Q: What does r²SCAN+U give for NbVO4 (P21/c, #14)?
A: The nearest-neighbour Nb–O distance is 1.98 angstrom and the nearest-neighbour V–O distance is 2.01 angstrom.

Q: What does r2SCAN meta-GGA give for Mg3MnTa3N8 (R-3m)?
A: The nearest-neighbour Mn–N distance is 2.03 angstrom, the nearest-neighbour Ta–N distance is 2.10 angstrom and the nearest-neighbour Mg–N distance is 2.19 angstrom.

Q: What does r2SCAN meta-GGA give for Mg3Zn2In2 (C2/m, #12)?
A: The nearest-neighbour spacing d(Zn–Zn) is 2.61 angstrom, the nearest-neighbour Mg–Zn distance is 2.80 angstrom and the nearest-neighbour Zn–In distance is 2.85 angstrom.

Q: What does r2SCAN meta-GGA give for BaSn5 (Immm, #71)?
A: The nearest-neighbour spacing d(Sn–Sn) is 2.93 angstrom and the nearest-neighbour Ba–Sn distance is 3.68 angstrom.

Q: What does r2SCAN meta-GGA give for Co3Pt (Pmm2, #25)?
A: The nearest-neighbour spacing d(Co–Co) is 2.47 angstrom and the nearest-neighbour Co–Pt distance is 2.57 angstrom.

Task: estimate the r²SCAN+U result for BaCu4TiO(PO4)4 (P4/nmm, #129).
Answer: nearest-neighbour P–O distance 1.53 angstrom, nearest-neighbour Ti–O distance 1.71 angstrom, nearest-neighbour Cu–O distance 1.93 angstrom and nearest-neighbour Ba–O distance 2.81 angstrom

Task: estimate the r²SCAN+rVV10 result for Cs4Pm3BiS8 (R-3m, #166).
Answer: nearest-neighbour Pm–S distance 2.84 angstrom, nearest-neighbour Bi–S distance 2.85 angstrom and nearest-neighbour Cs–S distance 3.47 angstrom

Task: estimate the r2SCAN meta-GGA result for Y2PdGe (P21/m).
Answer: nearest-neighbour Pd–Ge distance 2.79 angstrom and nearest-neighbour Y–Pd distance 2.93 angstrom

Task: estimate the r²SCAN+rVV10 result for C6H9FO4 (P212121).
Answer: nearest-neighbour H–O distance 0.98 angstrom, nearest-neighbour C–H distance 1.09 angstrom, nearest-neighbour C–O distance 1.21 angstrom and nearest-neighbour C–F distance 1.42 angstrom

Task: estimate the r²SCAN+U result for KCe(SO4)2 (P-1, #2).
Answer: nearest-neighbour S–O distance 1.47 angstrom, nearest-neighbour Ce–O distance 2.45 angstrom and nearest-neighbour K–O distance 2.69 angstrom

Q: What does r²SCAN+rVV10 give for RbAuI2Br6 (P-1, #2)?
A: The nearest-neighbour Au–Br distance is 2.45 angstrom, the nearest-neighbour I–Br distance is 2.62 angstrom and the nearest-neighbour Rb–Br distance is 3.39 angstrom.

Q: What does r²SCAN+rVV10 give for Rb3Tl3SrBr8 (R-3m, #166)?
A: The nearest-neighbour Sr–Br distance is 3.05 angstrom, the nearest-neighbour Tl–Br distance is 3.32 angstrom and the nearest-neighbour Rb–Br distance is 3.39 angstrom.

Q: What does r²SCAN+rVV10 give for Tl2PuTe3 (C2/m, #12)?
A: The nearest-neighbour Pu–Te distance is 3.07 angstrom and the nearest-neighbour Tl–Te distance is 3.26 angstrom.

Q: What does r²SCAN+rVV10 give for C8H10N2O7S (P-1)?
A: The nearest-neighbour H–O distance is 0.99 angstrom, the nearest-neighbour H–N distance is 1.01 angstrom, the nearest-neighbour C–H distance is 1.08 angstrom, the nearest-neighbour C–O distance is 1.23 angstrom, the nearest-neighbour spacing d(C–C) is 1.38 angstrom and the nearest-neighbour O–S distance is 1.46 angstrom.

Q: What does r2SCAN meta-GGA give for CmPdCuSi2 (I-4m2)?
A: The nearest-neighbour spacing d(Si–Si) is 2.35 angstrom, the nearest-neighbour Cu–Si distance is 2.44 angstrom, the nearest-neighbour Pd–Si distance is 2.44 angstrom and the closest curium–silicon separation is 3.11 angstrom.

Task: estimate the r²SCAN+rVV10 result for Ca2HgCl6 (C2/m, #12).
Answer: nearest-neighbour Hg–Cl distance 2.69 angstrom and nearest-neighbour Ca–Cl distance 2.72 angstrom

Task: estimate the r²SCAN+rVV10 result for CePo2 (P4/nmm, #129).
Answer: nearest-neighbour spacing d(Po–Po) 3.29 angstrom and nearest-neighbour Ce–Po distance 3.37 angstrom

Task: estimate the r2SCAN meta-GGA result for Y2AuZn3Al4 (P-4m2, #115).
Answer: nearest-neighbour Zn–Al distance 2.42 angstrom, nearest-neighbour Au–Al distance 2.53 angstrom and nearest-neighbour Y–Zn distance 3.16 angstrom

Task: estimate the r2SCAN meta-GGA result for Nb2Fe6B (I4/mmm, #139).
Answer: nearest-neighbour Fe–B distance 1.96 angstrom and nearest-neighbour Nb–Fe distance 2.61 angstrom

Task: estimate the r2SCAN meta-GGA result for MgVNi2 (P4/mmm).
Answer: nearest-neighbour V–Ni distance 2.43 angstrom and nearest-neighbour Mg–Ni distance 2.76 angstrom

Task: estimate the r2SCAN meta-GGA result for MgTaIr2 (Pmmm, #47).
Answer: nearest-neighbour Ta–Ir distance 2.72 angstrom and nearest-neighbour Mg–Ir distance 2.75 angstrom

Task: estimate the r2SCAN meta-GGA result for Mg2Ni5GeB2 (P4/mbm, #127).
Answer: nearest-neighbour Ni–B distance 2.05 angstrom, nearest-neighbour Ni–Ge distance 2.48 angstrom and nearest-neighbour Mg–B distance 2.49 angstrom

Q: What does r2SCAN meta-GGA give for Hg2Mo2TeO9 (P21/c, #14)?
A: The nearest-neighbour Mo–O distance is 1.70 angstrom, the nearest-neighbour Te–O distance is 1.88 angstrom and the nearest-neighbour Hg–O distance is 2.16 angstrom.

Task: estimate the r²SCAN+rVV10 result for CsAgSnBr6 (P312, #149).
Answer: nearest-neighbour Sn–Br distance 2.63 angstrom, nearest-neighbour Ag–Br distance 2.84 angstrom and nearest-neighbour Cs–Br distance 3.56 angstrom